Simulation summary

Al₂Co₃Mn (P3̄m1, #164) by r²SCAN → modulus of rigidity 117 GPa, modulus of elasticity in tension 291 GPa, Poisson's ratio ν 0.24, density 6.93 g/cc, hydrostatic bulk modulus 189 GPa, universal elastic anisotropy index 0.86
Ag₄Y₃ (I4/mmm, #139) by r²SCAN → atomic volume 23 Å^3/atom
Zn₁₁AuMg (C2/m, #12) by r²SCAN → plasma energy 6.40 eV, vF,rms 9.29 ×10⁵ m/s, figure of merit ρ0λ 12.1 ×10⁻¹⁶ Ω m², ħω_p,min 5.91 eV, maximum plasma energy ħω_p 6.91 eV, ρλ product along the best axis 11.0 ×10⁻¹⁶ Ω m²
L12 Fe₃Ge by r²SCAN → CIELAB lightness L* 82, colour parameter a* -1, b* value 8, colour coordinate C* (CIELAB) 8
LaAg2In2 (I4/mmm) by r²SCAN → reflectivity (450 nm) 51 %, reflectivity (550 nm) 46 %, reflectivity (633 nm) 57 %, reflectivity (650 nm) 58 %
Sn₂Al₂Ca₃ (Immm, #71) by r²SCAN → plasma energy 2.58 eV, vF,rms 5.24 ×10⁵ m/s, figure of merit ρ0λ 40.1 ×10⁻¹⁶ Ω m², ħω_p,min 1.13 eV, maximum plasma energy ħω_p 3.08 eV, ρλ product along the best axis 25.6 ×10⁻¹⁶ Ω m²
rutile manganese(II) fluoride (P4₂/mnm, #136) by r2SCAN+U → average manganese spin moment with its induced spin polarisation included 5 μB
MnHgF₂ (R3̄m, #166) by r2SCAN+U+rVV10 → Fermi-level density of states g(EF) in the presence of SOC 0.014 per eV per atom
IrBaO₂ (Cmcm, #63), 193Ir Mössbauer spectroscopy by r²SCAN → Ir isomer shift relative to Ir metal -0.36 mm/s
Cu₂SeS₃ (Pm, #6) by r²SCAN → Cu 3d partial density of states at the Fermi level per eV per Cu atom 0.38, Se 4p partial density of states at the Fermi level per eV per Se atom 0.48, S 3p partial density of states at the Fermi level per eV per S atom 0.41
Ti6Sn2As (P-62m) by r²SCAN → modulus of rigidity 56.8 GPa, modulus of elasticity in tension 148 GPa, Poisson's ratio ν 0.30, density 6.18 g/cc, hydrostatic bulk modulus 125 GPa, universal elastic anisotropy index 0.39
Sc3ZrAl8 (P3m1) by r²SCAN → interband contribution to ε2 at 0.5 eV 70, interband contribution to ε2 at 0.75 eV 44, interband contribution to ε2 at 1 eV 40, interband contribution to ε2 at 1.25 eV 29, interband contribution to ε2 at 1.5 eV 26, interband contribution to ε2 at 2 eV 28
FeCoNa₂F₈ (Cmmm, #65) by r2SCAN+U → magnetization M 0.1 Bohr magnetons per atom
C₁₁H₁₈CdO₁₀ (P1̄, #2) by r2SCAN+rVV10 shifted to the HSE06 gap → refractive index for 589 nm light polarised at an angle of 32° to the a-axis 1.52, RI at 589 nm (36° from the c axis) 1.75, refractive index at 589 nm nearly normal to the ac plane 1.77
CuNi₂Fe (Pmmm, #47) by r²SCAN → interband contribution to ε2 at 3 eV 13, interband contribution to ε2 at 5 eV 5.4
C₆H₈Cl₂N₄O₈ (P2₁/c, #14) by r2SCAN+rVV10 shifted to the HSE06 gap → threshold energy for direct absorption of 1 per micrometer 5.53 eV, calculated absorption onset relative to the band gap 0.45 eV, threshold energy for direct absorption of 10 per micrometer 5.56 eV, α at 589 nm (direct transitions only) 0.00 per μm, limiting efficiency of a 0.5-micrometre-thick solar cell based on the direct absorption spectrum 0.0 %